First-principles data

Crystal, Space group, Case, Theory, Remark, Result
α-quartz SiO2, P3221, "B on Si's site next to Hf on Si's site, charge -1, atom: O with 1 B at 1.46 Å and 1 Hf at 1.89 Å, 1.5 Å from the defect", r2SCAN ΔSCF, such values missed their lab check, core-level O 1s binding-energy shift (relative to the perfect crystal) -3.00 eV; initial-state part of the O 1s shift (relative to the perfect crystal) -2.23 eV; final-state (screening) part of the O 1s shift (relative to the perfect crystal) -0.77 eV
(110) MgF2 surface, -, "ligand transfer F* + SiCl2(CH3)2 → Cl* + SiFCl(CH3)2, which hands Cl to a top Mg atom (originally bonded to 5 F), 1.58 nm² cell", ωB97M-V//r2SCAN+rVV10, not checked against measurements, "adsorption energy before reaction (negative if bound) -1.03 eV; reaction energy (from the separated reactants to the adsorbed products, before desorption) -0.97 eV"
"cobalt-doped ZrO2, monoclinic P21/c polymorph, 9.38% cation-site substitution, 4.69% of O sites vacant as compensation", -, "stress-free, one quasi-random Zr29Co3O61 cell", DFT (PBEsol), -, mean static permittivity (at fixed strain) 19.7; lowest principal static permittivity (at fixed strain) 17.3; middle principal static permittivity (at fixed strain) 20.6; highest principal static permittivity (at fixed strain) 21.3
F occupying the oxygen site in amorphous 1:1:2 In-Ga-Zn oxide, -, "at an O site originally bonded to Ga at 1.82 Å, Zn at 1.96 Å, Zn at 1.97 Å", DD-PBE0, a learned potential made the glass; not checked against measurements; one site in one model, transition level below conduction band (+1/-1) -0.59 eV